DFT results

cubic PbTiO₃(100) on a hexagonal BeO(10-10) substrate / r2SCAN+rVV10 / interfacial work of separation 1.39 J/m^2 / minimum distance across the interface d_min 1.59 Å / interface dipole -1.07 eV
Pnma PtGe(001) on P21/m HfTe3(001) / r2SCAN+rVV10 / interfacial work of separation 0.81 J/m^2 / minimum distance across the interface d_min 2.71 Å / contact potential difference (CPD) -0.42 eV
film of Cu(001) on CaMoO₄(112) (scheelite type) / r2SCAN+rVV10 with HSE06 band edges / n-type barrier height 0.62 eV
cubic LaSe(100) on hexagonal CuScO₂(10-10) / r2SCAN+rVV10 with HSE06 band edges (remark: this method failed a lab check: a barrier's change between two metals on one substrate) / n-type barrier height 1.33 eV / p-type barrier height 2.32 eV
cubic ScPd₃(100) on an orthorhombic MgB₇(010) substrate / r2SCAN+rVV10 (remark: this method failed a lab check: work of separation) / interfacial work of separation 2.99 J/m^2
HfN/AlGaN₂(10-10) interface / r²SCAN / specific interfacial energy 0.00 J/m^2
film of Nb(110) on GaN(11−20) (wurtzite type) / r2SCAN+rVV10 (remark: this method failed its lab check) / interfacial work of separation 2.96 J/m^2 / work of adhesion Wad (at most 2γ_metal) 2.96 J/m^2 / Young–Dupré contact angle 79 °
Ti₅Si₃/Si(110) interface, with segregated S / r2SCAN with HSE06 band edges (remark: this method failed its lab check) / n-type barrier height 0.31 eV / p-type barrier height 0.80 eV
monoclinic LaTaO₄(100) on a cubic AlAs(110) substrate / r2SCAN+rVV10 / interfacial work of separation 1.27 J/m^2 / minimum distance across the interface d_min 1.85 Å / interface dipole -1.99 eV
P63/mmc Ti3Al(0001) on Cmcm Ta3N5(110) / r2SCAN+rVV10 with HSE06 band edges (remark: this method failed a lab check: a barrier's change between two metals on one substrate) / n-type barrier height 0.30 eV / p-type barrier height 1.93 eV
film of Ir(001) on KBr(001) (rock salt type) / r2SCAN+rVV10 with HSE06 band edges / n-type barrier height 2.76 eV
a-ZrO₂ covered by crystalline Ti₃AlN₄, interfacial oxygen 7 nm⁻² / r²SCAN (remark: a learned potential made the glass) / work function Φ of the detached electrode 6.126 eV
cubic InAs(100)/tetragonal InGaAs₂(001) [zincblende (100)], lattice match 4 / r2SCAN+rVV10 (remark: not checked against measurements) / valence band offset ΔEv (positive if lower in the substrate) -0.10 eV / conduction band offset ΔEc (positive if lower in the substrate) -0.30 eV
TiIr/3C-SiC(100) interface / r²SCAN / specific interfacial energy 0.50 J/m^2
Pt₅Ga₃/CdZnTe₂(110) interface / r2SCAN with HSE06 band edges (remark: this method failed its lab check) / n-type barrier height 0.57 eV / p-type barrier height 0.90 eV
ZrPd₃/AlN(0001) interface / r²SCAN / specific interfacial energy 2.16 J/m^2